Within HSE06 on r2SCAN geometries, an O atom (bonded to 3 Ga; 1.62 Å from the defect) at an O vacancy holding two H (charge +2; as one H on metal and a hydroxyl; the missing O was bonded to 2 In and 1 Ga; nearest metals Ga at 1.9 Å, In at 2.3 Å, In at 2.4 Å, In at 3.4 Å and Ga at 3.5 Å) in amorphous indium-gallium oxide (1:2 In:Ga) (remark: such values missed their lab check; a learned potential made the glass; includes a lasting rearrangement of the glass) is found to have a quadrupole coupling C_Q of ¹⁷O of 3.63 MHz.

Within DFT-HSE06, B on Ga's site next to Fe on Ga's site in wurtzite GaN (space group P63mc) (charge 0, spin 5/2, about C1 symmetry, nucleus: Ga with 4 N at 1.94 to 1.95 Å, 3.22 Å from the atom with the most spin) (remark: the isotropic part lacks core polarization) is found to have a principal ⁶⁹Ga hyperfine value (smallest in size) of 5.43 MHz, a principal ⁶⁹Ga hyperfine value (middle in size) of 6.19 MHz and a principal ⁶⁹Ga hyperfine value (largest in size) of 8.80 MHz.

Within r2SCAN on HSE06 geometries, aluminum replacing hafnium complexed with nitrogen replacing oxygen in HfZrO4 (space group Pc, No. 7) (polar orthorhombic phase, Hf and Zr in alternate (001) planes, charge +3, spin 1/2, on the O site with 2 Hf and 1 Zr at a mean 2.11 Å, about C1 symmetry, nucleus: Zr with 7 O at 2.09 to 2.28 Å, 3.19 Å from the atom with the most spin) is found to have a quadrupole coupling eQVzz/h of ⁹¹Zr of -30.8 MHz and a net spin on the atom (in its Voronoi cell) of 0.006 electrons.

Within optB88-vdW//rev-vdW-DF2, the cleavage of HI* to H* + I* on Mo(110) with a preadsorbed Br adlayer of areal density 6.2 nm⁻² (slab area 1.12 × 10⁻¹⁴ cm² per cell) (remark: the same calculation in rev-vdW-DF2 missed its lab check on clean surfaces' barriers; any barrier to entering the layer is left out; the saddle is mainly another motion than the bond's breaking) is found to have an energy of the transition state relative to the gas-phase reactant of -0.53 eV.

Within ωB97M-V//r2SCAN+rVV10, the reaction O-Cr(C5H5)* + H2O → O-Cr(OH)* + CpH (co-reactant's ligand exchange; following O-H* + CrCp2 → O-Cr(C5H5)* + CpH; the grafted Cr is bonded to one O and one OH of the surface) on hydroxylated α-cristobalite SiO2(101) with 4.9 single silanols per nm² (slab model with a 1.63 nm² lateral cell) (remark: not checked against measurements) is found to have an adsorption energy before reaction (negative if bound) of -0.81 eV, a reaction energy (from the separated reactants to the separated products) of 0.73 eV, a reaction energy (from the separated reactants to the adsorbed products, before desorption) of -0.45 eV and a desorption energy of the gaseous product of 1.18 eV.

Gallium replacing aluminum complexed with interstitial oxygen in α-Al2O3 (space group R-3c, No. 167) (charge -1, spin 1/2, about C1 symmetry, nucleus: Al with 7 O at 1.86 to 2.15 Å, 1.98 Å from the atom with the most spin, mean of 2 alike) was studied in DD-PBE0 on HSE06 geometries (remark: this charge is never the stable one), where its quadrupole coupling eQVzz/h of ²⁷Al equals 2.26 MHz and its net spin on the atom (in its Voronoi cell) equals -0.009 electrons.

An O atom (neighbours Ga at 1.84 Å (which has 4 O), Ga at 1.88 Å (5 O), Ga at 1.89 Å (4 O)) in amorphous Ga2O3 (defect-free, quenched sample 5, 1 eV broadening, energy scale calibrated to ZnO's measured peak) was studied in r2SCAN with a full core hole (remark: not checked against measurements; a learned potential made the glass), where its peak cross-section of the O K-edge absorption (1st of 3 peaks) equals 1.30 Mb, its peak cross-section of the O K-edge absorption (2nd of 3 peaks) equals 1.29 Mb and its peak cross-section of the O K-edge absorption (3rd of 3 peaks) equals 0.35 Mb.

Within HSE06-D3(BJ)//r2SCAN+rVV10, the reaction O-H* + SnCl4 → O-SnCl3* + HCl (first ligand exchange) on amorphous InGaZnO4 surface with 6.9 OH groups per square nanometer (simulation box cross-sectional area: 1.16 nm2) (remark: not checked against measurements; one patch of a glass that a learned potential made; other bonds change too) is found to have a reaction energy (from the separated reactants to the separated products) of -0.74 eV.